Calculated properties

We ran DFT-PBEsol on BNO4 (I-4) and found that its ΔEf is -0.9 eV/atom. We ran PW91 on NaCrO2 (sodium chromite) (C2/m) and found that its magnetic moment per atom is 0.0 Bohr magnetons per atom.